Simulation summary

We ran HSE06 ΔSCF on r²SCAN+rVV10 geometries on a Pt atom (bonded to 8 C) of intact adsorbed Pt(MeCp)Me3 on amorphous Al2O3 with 7.2 F per nm² (coverage 0.90 per nm²) (remark: not checked against measurements; one small patch, and a learned potential made the glass; the surface is metastable, as it has a lower form; less sure for a transition metal in a compound) and found that its core-level Pt 4f7/2 binding-energy shift (relative to Pt bonded to 8 C in gaseous Pt(MeCp)Me3) is 0.82 eV.